First-principles data

compound & symmetry & theory & magnetic moment per atom [Bohr magnetons per atom] \\
\hline
LiSr2UO4N & Cmme, No. 67 & r2SCAN+U & 0.00 \\